HSE06 hybrid DFT run on La5Al3Ti3O18 (space group C2/m) finished: computed band gap E_g = 4.7 eV
r2SCAN meta-GGA run on PrAu2Ga2 (space group P4/nmm) finished: bulk modulus B_0 = 106 GPa
r2SCAN meta-GGA run on Na4HgTe2 (space group P4/mmm) finished: ΔH_f = -0.9 eV atom⁻¹
RPBE run on CoPd (space group Cmcm), (111) surface finished: vacuum work function = 4.6 eV
r2SCAN meta-GGA run on K3Co2TaN4 (space group P-1) finished: ⟨γ⟩_Wulff = 0.51 J/m^2, fraction of the Wulff shape covered by the predominant {hkl} family = 31 %, ECS flatness = 1.11, elongation of the Wulff shape = 3.38, sphericity of the Wulff shape = 0.77, ΔE_f (5 nm particle) = -0.345 eV atom⁻¹
r2SCAN meta-GGA run on TiTa2W5Hg (space group P4/nmm) finished: ΔH_f = -0.1 eV atom⁻¹
r2SCAN+U run on CoAsO4 (space group P3121) finished: largest site-resolved magnetic moment = 2.90 Bohr magnetons, net magnetization = 0.00 T, energy of the lowest non-ferromagnetic order relative to the ferromagnetic state = -5 meV per magnetic atom
r2SCAN meta-GGA run on Sr2RuH6 (space group Fm-3m) finished: ΔH_f = -0.7 eV atom⁻¹
a fit to the RPA's screening (on r2SCAN's bands) run on Ba2CaH6 (space group Fm-3m) finished: screening wavenumber = 1.19 Å⁻¹
HSE06 hybrid DFT run on Ba4Sr4Y4Al3SiO17N2F (space group Cm) finished: computed band gap E_g = 3.9 eV
HSE06 hybrid DFT run on Na15Al17Se32 (space group P1) finished: computed band gap E_g = 2.3 eV
r2SCAN+rVV10 run on MgHfTe3 (space group R-3) finished: volume per atom = 30 Å³/atom